Computed values

Task: estimate the r²SCAN result for an O atom (bonded to 1 In and 2 Ga at 1.81 to 2.10 Å) in non-crystalline InGaZnO$_{4}$ formed by cooling at 3 kelvin per picosecond (defect-free, quenched sample 3) (remark: such values missed their lab check; a learned potential made the glass).
Answer: quadrupole coupling C_Q of ¹⁷O 3.67 MHz and field-gradient asymmetry η 0.16

Task: estimate the LAK on r²SCAN geometries result for an O atom (bonded to 2 Ga and 2 Zn; 3.66 Å from the defect) at interstitial H (charge +1; as a hydroxyl; nearest metals Ga at 2.2 Å, Zn at 2.4 Å, Zn at 2.5 Å, Zn at 2.6 Å and Ga at 2.7 Å) in amorphous gallium zinc oxide with an atomic Ga:Zn ratio of 1:1 (remark: such values missed their lab check; a learned potential made the glass).
Answer: quadrupole coupling C_Q of ¹⁷O 3.09 MHz

Task: estimate the HSE06 on r²SCAN geometries result for an O atom (bonded to 4 In; 3.96 Å from the defect) at an O vacancy holding one H (charge -1; as H on metal; the missing O was bonded to 3 In; nearest metals In at 2.1 Å, In at 2.1 Å, In at 3.1 Å, In at 3.6 Å and Ga at 3.7 Å) in amorphous oxide with a metal composition of In:Ga:Zn = 10:1:1 (remark: such values missed their lab check; a learned potential made the glass; it may ionize in a larger cell; metals trap two of the electrons, and in HSE06 such forms are almost never as stable as charge +1; includes a lasting rearrangement of the glass).
Answer: quadrupole coupling C_Q of ¹⁷O 1.69 MHz

Q: What does r²SCAN give for an O atom (bonded to 2 In, 1 Ga and 1 Zn; 2.70 Å from the defect) at interstitial H (charge -1; as H on metal; nearest metals In at 2.0 Å, In at 2.0 Å, In at 2.3 Å, Zn at 3.0 Å and Zn at 3.0 Å) in amorphous In-Ga-Zn oxide (In:Ga:Zn = 4:2:3) (remark: such values missed their lab check; a learned potential made the glass; usually not the lowest form at this charge; includes a lasting rearrangement of the glass)?
A: The quadrupole coupling C_Q of ¹⁷O is -1.95 MHz and the field-gradient asymmetry η is 0.43.

Q: What does HSE06 on r²SCAN geometries give for an O atom (neighbours Ga at 1.83 Å (which has 5 O), In at 2.09 Å (5 O), In at 2.10 Å (5 O); 3.17 Å from the defect) at an O vacancy holding one H (charge +1; as H on metal; the missing O was bonded to 4 In; nearest metals In at 2.0 Å, In at 2.3 Å, In at 2.4 Å, In at 2.4 Å and In at 3.4 Å) in amorphous In-Ga-Zn oxide (In:Ga:Zn = 3:1:2) (remark: such values missed their lab check; a learned potential made the glass; the structure isn't a minimum in HSE06; includes a lasting rearrangement of the glass)?
A: The quadrupole coupling C_Q of ¹⁷O is 4.59 MHz and the field-gradient asymmetry η is 0.08.

Q: What does r²SCAN give for an O atom (bonded to 3 In and 1 Zn at 1.98 to 2.19 Å) in amorphous oxide with a metal composition of In:Ga:Zn = 2:2:1 (defect-free, quenched sample 7) (remark: such values missed their lab check; a learned potential made the glass)?
A: The quadrupole coupling C_Q of ¹⁷O is -2.05 MHz and the field-gradient asymmetry η is 0.45.

Q: What does r²SCAN give for an O atom (bonded to 1 In, 1 Ga and 1 Zn; to 1 In, 1 Ga and 2 Zn without the defect; 3.92 Å from the defect) at an O vacancy holding two H (charge +2; as one H on metal and a hydroxyl; the missing O was bonded to 3 In; nearest metals In at 1.9 Å, In at 2.1 Å, In at 2.3 Å, In at 3.1 Å and Ga at 3.3 Å) in amorphous oxide with a metal composition of In:Ga:Zn = 2:1:1 (remark: such values missed their lab check; a learned potential made the glass)?
A: The quadrupole coupling C_Q of ¹⁷O is 4.84 MHz and the field-gradient asymmetry η is 0.43.

Q: What does LAK on r²SCAN geometries give for an O atom (bonded to 4 In; 3.00 Å from the defect) at an O vacancy (charge 0; the missing O was bonded to 4 In; nearest metals In at 1.8 Å, In at 2.0 Å, In at 2.6 Å, In at 3.0 Å and In at 3.7 Å) in In$_{2}$O$_{3}$ in the amorphous phase (remark: such values missed their lab check; a learned potential made the glass; it may ionize in a larger cell)?
A: The quadrupole coupling C_Q of ¹⁷O is 3.50 MHz.